[DFT-PBE] FeNiSi2 [P21]: lattice constant a = 4.454 Å, lattice constant b = 4.475 Å, lattice constant c = 4.461 Å, density = 6.377 g/cm³, mean distance to the nearest neighbour = 2.312 Å, β of the conventional cell = 90.59 °
[PET-OMat-S (machine-learned potential)] BaPb [P21/m]: volume = 43 Å³/atom
[PBE+D3(BJ)] SnGe3C4, sheet: ionization potential = 4.7 eV
[PET-OMat-S (machine-learned potential)] tr6-CaSi2, Sn replacing Si (site 1 of 2), on 1 of 16 sublattice sites: substitution energy = 0.5 eV
[WC] TiCd [P4/nmm], (100) surface, 10.0 Å film (remark: doubtful: it includes the strain energy of another functional's geometry): surface energy = 1.5 J/m2
[r2SCAN+rVV10] WMoSe4 [Pmmn], neutral W-on-Mo antisite, 24-atom cell, from the pure elements (remark: doubtful: it includes the strain energy of another functional's geometry): formation energy = 0.4 eV
[DFT-PBE] SnGe4 [Cm], neutral Ge vacancy (site 5 of 5), 30-atom cell, Ge-rich (remark: doubtful: it includes the strain energy of another functional's geometry): formation energy = 1.5 eV
[DFT-PBE] TaTiSi2 [Cmmm], neutral Ti vacancy, 32-atom cell: mean outward shift of the defect site's first shell of neighbours = -0.091 Å, largest shift of a host atom = 0.119 Å
[DFT-HSE06] Y4O4TeSe [Cmmm] (remark: doubtful: it includes the strain energy of another functional's geometry): energy of mixing from Y2O2Te and Y2O2Se in the I4/mmm structure = 5.799 meV/atom
[DFT-r2SCAN] Ti3AlC2 MAX phase, P replacing C, x_P = 25%: density of states within about 0.4 eV of the Fermi level = 0.446 states/eV per atom
[DFT-PBE] InGaAsBi [R3m], (11-20) face, 4.5 Å thick layer: ionization potential = 4.7 eV
[WC] TiGeO4 [Cmmm], (010) surface, 12.9 Å film (remark: doubtful: it includes the strain energy of another functional's geometry): surface energy = 0.9 J/m2
[DFT-PBEsol] TiSiC2 [R3m], neutral missing Ti atom, 28 atoms per supercell: net spin moment of the cell = 2 μB, largest spin moment on one atom = 0.223 μB
[DFT-PBEsol] ferroelectric LiNbO3, neutral Li antisite on the Nb site, 40 atoms per supercell: net spin moment of the cell = 4 μB, largest spin moment on one atom = 0.547 μB
[PET-MAD-S 1.6 (machine-learned potential)] TaCu [R-3m], (11-20) face, 8.3 Å thick layer: surface energy = 2.0 J/m2
[revTPSS] Ga2AsSb [P3m1], Ge replacing Sb, on 1 of 9 sublattice sites (remark: doubtful: it includes the strain energy of another functional's geometry): substitution energy = 0.3 eV
[rVV10] GeSc2Se2Te2 [R3m]: density of states within about 0.4 eV of the Fermi level = 0.234 states/eV per atom
[HSE06@PBE] CdZn3S4, (11-20)-oriented film, film thickness ~8 Å, plane indexed on the ordered lattice, Te replacing the outermost S atoms: electron affinity = 3.5 eV
[DFT-PBEsol] Si [Ia-3], neutral O interstitial, 32-atom simulation cell, with respect to the elemental phases: formation energy = -3.0 eV
[DFT-PBEsol] BaC2N2S2 [C2/c]: mean electronic relative permittivity = 3.464, long-wavelength refractive index (mean over directions) = 1.861
[SevenNet-l3i5 (machine-learned potential)] In4AlGaAs6 [Cm], neutral missing As atom (site 3 of 4), 36-atom simulation cell, with respect to the elemental phases: formation energy = 1.9 eV
[DFT-PBEsol] Sc6FeSb2 [P-62m], Sn replacing Sb, on 1 of 6 sublattice sites: density of states within about 0.4 eV of the Fermi level = 0.985 states/eV per atom
[PBE+D3(BJ)] AsSbSTe2, neutral S vacancy in a sheet, under +1.5% of biaxial strain in its plane, 35-atom cell, from the pure elements (remark: doubtful: it includes the strain energy of another functional's geometry): formation energy = 1.3 eV
[DFT-PBEsol] HfTiSi2 [P21/m]: density of states within about 0.2 eV of the Fermi level = 0.274 states/eV per atom
[DFT-PBEsol] In3GaTe4 [I-42m]: volume = 30 Å³/atom
[PBE+D3(BJ)] TiSn3S7Se [Cm], sheet, 1 layer: cleavage energy = 0.3 J/m2
[DFT-PBEsol] SrZrPd2Sb2 [R3m], Au replacing Pd (8-fold site), x_Au = 12.5%: lattice constant a = 4.556 Å, lattice constant c = 23.97 Å, mean distance from the doped site to its 8 nearest neighbours = 2.864 Å, change in volume per atom = 1.135 %
[HSE06@PBE] CsO [Immm], N replacing O, on 1 of 16 sublattice sites: theoretical widest gap near the Fermi level = 2.008 eV, theoretical gap between filled and empty levels = 2.008 eV, net spin moment of the cell = 1 μB, largest spin moment on one atom = 0.238 μB
[DFT-PBE] Ge2SiN4 [Cc]: mean distance from Si to its 4 nearest neighbours = 1.769 Å
[DFT (LDA)] Cd2HgSeTe2 [P3m1], (11-20) surface, 6.7 Å film: ionization potential = 5.4 eV
[DFT-r2SCAN] Sb4SeSTe4 [P1], As replacing Te (site 1 of 4), on 1 of 12 sublattice sites: lattice constant a = 4.178 Å, lattice constant b = 7.308 Å, lattice constant c = 10.71 Å, mean distance from the doped site to its 3 nearest neighbours = 2.748 Å, change in volume per atom = -2.647 %
[TPSS] WMoSO3, isolated sheet (remark: doubtful: it includes the strain energy of another functional's geometry): formation energy = -1.6 eV/atom